DFT results

| Compound | Case | Functional | Static dielectric tensor component ε11 = ε22 at constant strain (3 ∥ c) | ε33^S (static) |
|---|---|---|---|---|
| wurtzite AlN with Ca on 12.5% of the cation sites and Hf on 12.5% of the cation sites | stress-free, one quasi-random Al36Ca6Hf6N48 cell | r2SCAN+rVV10 | 9.22 | 11.60 |